Simulation summary

According to DFT-r2SCAN, a neutral germanium-on-silicon antisite defect (next to 1 Ge and 3 Si) in SnSiGe₂ (P3m1, #156) (32-atom supercell, referenced to the pure elements) has a defect formation enthalpy ΔHf of -0.12 eV.

At the DFT-r2SCAN level, CuPd₈La₃ (Cm, #8) shows a D(E) averaged from about 0.4 eV below to about 0.4 eV above EF of 0.400 states/eV per atom.